First-principles data

We ran r²SCAN+rVV10 on Al3 P1 S2 Se1 (space group #8) and found that its ρ is 2.623 g/cm³, its nearest-neighbor distance averaged over all atoms is 2.298 Å, its lattice parameter along the a axis is 6.358 Å, its b-axis lattice constant is 9.899 Å, its c is 6.009 Å and its angle β between the conventional lattice vectors a and c is 121.4 degrees.
We ran DFT-HSE06 on Ga1 Mn4 Nb4 Ni4 Si3 (space group #215) and found that its DOS near E_F (about ±0.4 eV) is 0.639 states/eV per atom, its spin polarisation of the electronic states near the Fermi level is -66.32 % and its largest single-site spin moment (m_max) is 3.455 μ_B.
When Al1 Au3 Ni1 Pd3 (space group #15) is calculated with DFT-r2SCAN (remark: doubtful), the DOS near E_F (about ±0.4 eV) is 0.482 states/eV per atom.
We ran DFT (LDA) on Cl3 Cs2 Hf1 I3 (space group #42) (remark: doubtful: it includes the strain energy of another functional's geometry) and found that its E_form is -1.87 eV per atom.
We ran HSE03 on CrPt5 (space group Pm) (+1.2% uniaxial strain along [010]) and found that its computed electronic band gap is 0.00 eV.
When Co3 Lu1 Pu4 (space group #140) is calculated with DFT-r2SCAN (remark: doubtful), the second-order elastic constant C13 is 31.76 GPa, the second-order elastic constant C33 is 104.9 GPa, the second-order elastic constant C44 is 18.08 GPa, the largest single-site spin moment (m_max) is 4.923 μ_B, the polycrystalline Poisson's ratio ν (Hill average) is 0.369 and the longitudinal wave velocity of the polycrystalline aggregate is 2.555 km/s.
We ran rVV10 on Bi4 Br2 O6 Sr1 (space group #139) (remark: without LO-TO splitting) and found that its highest phonon wavenumber at q = 0 (without LO–TO splitting) is 448 1/cm.
When C7 Si9 (space group #160) (under an applied pressure of 1 GPa) is calculated with r²SCAN+rVV10, the relative volume change is -0.885 %.
We ran r²SCAN+rVV10 on Ag1 Cu2 Ni3 (space group #164) and found that its volume per atom is 11.7 Å³ per atom.
We ran DFT-r2SCAN on Ge3 Mo5 (space group #140) (uniaxial [001] strain of +1.5%) and found that its volume per atom is 15.1 Å³ per atom.
When Mo1 O2 Si1 (space group #156) is calculated with DFT (LDA), the DOS near E_F (about ±0.2 eV) is 0.315 states/eV per atom and the ⟨v_F⟩ is 5.520 10⁵ m/s.
We ran DFT-PBEsol on ZrTiNi2Si2 (space group R3m) and found that its frequency of the lowest Γ-point optical mode (negative values denote imaginary frequencies) is 147.2 1/cm.